Calculated properties

compound, symmetry, functional, remark, result
PtW3Ti2, P4/mmm, the RPA on formation and cohesion (on r2SCAN's orbitals), from hcp Ti, formation energy by the RPA -0.35 eV per atom
Pd2V, Immm, r²SCAN, -, largest atomic moment 1.56 μB; magnetisation 0.00 T; size of the spin polarisation at Fermi level 0.00 %; lead of parallel spins over the best other order -119 meV per magnetic atom
Co2BPSe6, P42nm, r2SCAN+rVV10, -, density 4.70 g/cm³; energy above competing phases 148 meV/atom; cohesive energy 3.77 eV/atom
Hf3O5, P21, r²SCAN, -, formation energy -3.52 eV/atom
Fe6La4O15, Cm, HSE06, -, calculated least direct gap 3.26 eV
LaBaO2, P21/m, r²SCAN, -, density 5.61 g/cm³; energy above competing phases 41 meV/atom; cohesive energy 5.87 eV/atom; states at Fermi level 0.05 per eV per atom
Al2BN3, Cmc21, r²SCAN, -, volume 8.7 Å³/atom
PtSr5C2S2, Cm, r²SCAN, -, volume 28.3 Å³/atom